Compound; Space group; Functional; Vibrational free energy (50 K) [meV/atom]; Vibrational free energy (100 K) [meV/atom]; Vibrational free energy (200 K) [meV/atom]; Vibrational free energy (298 K) [meV/atom]; Vibrational free energy (600 K) [meV/atom]; Vibrational free energy (1000 K) [meV/atom]
Ca2FeNbO6; P21/c; r²SCAN+U; 63; 61; 53; 37; -50; -220